Calculated properties

Formula & Space group & Functional & Bulk modulus K [GPa] \\
\hline
Mo$_4$CoRh & F-43m, No. 216 & PBEsol & 227 \\